{"formula": "Ru(0001) with a quarter monolayer of atomic oxygen adsorbed at hcp hollows in a (2×2) arrangement", "case": "surface Ru atom (bonded to O and 9 Ru, and to C and Co of the adsorbate; 1.1 Å below the adsorbate-free surface's top heavy atom; one of 2 alike) beside intact adsorbed CoCp(CO)2, at a coverage of 0.99/nm²", "xc": "r²SCAN+rVV10", "bond length Ru-O [Å]": 2.04, "shortest bond length Ru-Ru [Å]": 2.63, "longest bond length Ru-Ru [Å]": 2.83, "bond length Ru-C (to the adsorbate) [Å]": 2.13, "bond length Ru-Co (to the adsorbate) [Å]": 2.61}